According to r2SCAN, Sr4Ag4Te3SBr4 (space group I4mm) (remark: doubtful: the cell and its end members may not have kept one structure) has a mixing energy relative to SrAgTeBr and SrAgSBr in the P4/nmm structure of 4.476 meV atom⁻¹.